formula & symmetry & case & theory & result \\
\hline
N5 Sc4 Y1 & I4/mmm, tetragonal & Zr_Y defect, 1 in every 5 substituted & r2SCAN+D3(BJ) & N(E) within ~0.4 eV of EF 0.071 states/eV per atom \\
TiP-type ZrAs & P63/mmc & P substituting for As (site 1 of 2), 25% P & r2SCAN & N(E) within ~0.4 eV of EF 0.316 states/eV per atom \\
Ga6 Nb1 V1 & C2/m, monoclinic & Vac_Ga^× defect (next to 8 Ga, 2 Nb and 2 V), 24-site supercell & PBE & N(E) within ~0.4 eV of EF 0.383 states/eV per atom \\
Fe3 Mo1 & P6_3/mmc, hexagonal & - & PBE & N(E) within ~0.4 eV of EF 1.184 states/eV per atom; spin polarization ratio near the Fermi energy -24.17 %; largest local spin magnetic moment μ_spin 0.501 μ_B \\
HfTaCN & R3m & neutral C-on-N antisite, 28-atom cell & r2SCAN & N(E) within ~0.4 eV of EF 0.262 states/eV per atom \\
Pt & Cmcm, orthorhombic & - & r2SCAN & N(E) within ~0.4 eV of EF 1.483 states/eV per atom \\
Hf1 Ti1 V2 Zn12 & I4/mmm, tetragonal & - & r2SCAN & N(E) within ~0.4 eV of EF 0.536 states/eV per atom; ΔE_mix vs. P4/mmm TiVZn6 and P4/mmm HfVZn6 3.855 meV per atom \\
Al2 I1 La2 & P6_3/mmc, hexagonal & I_i^× defect, 40-site supercell & PBEsol & N(E) within ~0.4 eV of EF 0.525 states/eV per atom \\